DFT results

| Formula | Symmetry | System | Method | Remark | Result |
|---|---|---|---|---|---|
| TiCu | Amm2 | -2% uniaxial strain along [100] | DFT-LDA | - | DOS near EF (about ±0.2 eV) 0.952 states/eV per atom; strain energy 2.274 meV per atom; uniaxial stress (+ tensile, − compressive) -2.609 GPa |
| rhombohedral Ga₈P₇As | R3 | (0001) plane strained biaxially by +1% | GFN1-xTB (tight binding) | - | strain energy 1.527 meV per atom; avg. in-plane stress (+ = tension) 1.146 GPa |
| Ga4AlAs4Sb | Imm2 | -3.6% uniaxial strain along [001], other dimensions held | PBE0 | - | computed minimum vertical band gap 1.530 eV |
| rhombohedral Hf₂NbCr₂N₅ | R3m | - | r2SCAN+rVV10 | doubtful: it includes the strain energy of another functional's geometry | formation enthalpy -1.34 eV atom⁻¹ |